DFT results

DD-RSH-CAM with spin-orbit coupling predicts that BiTa7O19 (space group P-6c2) has a calculated band gap of 4.9 eV. HSEsol, of the electrons alone, at long wavelengths predicts that ordered Ga0.5Al0.5Sb (space group R3m) has a birefringence of 0.021 and a refractive index of 3.432. DFT (r2SCAN) gives Al2Ge2O7 (space group P21/c) a formation energy of -2.4 eV per atom. DFT (r2SCAN) gives the (01-11) surface of Ge3SiO8 (space group P3221) a surface energy of 1.6 J/m². DFT (r2SCAN) predicts that BaAg2SnS4 (space group I222) has a density of 4.90 g/cm³, an energy above competing phases of -44 meV/atom and a cohesive energy of 3.79 eV/atom. When it is measured, the density is 4.994 g/cm³ (orthorhombic, directly measured density). linear response in r2SCAN predicts that ScTi4N5 (space group R-3m) (spin-orbit: if heavy) has an electron-phonon coupling λ of 0.67. DFT (r2SCAN) gives HfCoGe (space group Pnma) a bulk modulus of 164 GPa. hybrid DFT (HSE06) predicts that CaZn4O5 (space group P3m1) has a lattice thermal conductivity along a at 300 K by the Boltzmann equation in HSE06 of 17.98 W/(m K), a lattice thermal conductivity along b at 300 K by the Boltzmann equation in HSE06 of 17.98 W/(m K), a lattice thermal conductivity along c at 300 K by the Boltzmann equation in HSE06 of 7.30 W/(m K), a free path beyond which half of the heat is carried at 300 K by the Boltzmann equation in HSE06 of 34.3 nm, a mean lattice thermal conductivity with one isotope of each element at 300 K by the Boltzmann equation in HSE06 of 15.20 W/(m K) and a share of the heat-carrying phonons' scattering that is by four-phonon collisions at 300 K by the Boltzmann equation in HSE06 of 6.4 %. r2SCAN+DMFT at 600 K with a fixed double counting predicts that MnOs (space group Pmma) has a daylight transmittance of a metal's 10 nm film by DMFT of 8 %, a paramagnet's gap in DMFT's optics of 0.0 eV, a weight of the conductivity under 0.5 eV by DMFT, as a share of the bands' of 82 %, an absorption coefficient at 5000 nm by DMFT of 50.5 per μm, a reflectance at 5000 nm by DMFT of 94 % and a solar absorptance of a flat surface by DMFT of 30.5 %. DFT (r2SCAN) gives AgZnGaTe3 (space group I-42d) a formation energy of -0.4 eV per atom. r2SCAN+rVV10 gives the SrZrN2(001) surface (space group P4/nmm) a surface energy of 1.1 J/m². DFT (r2SCAN) predicts that PrCoGe2 (space group Cmcm) has a formation energy of -0.6 eV per atom.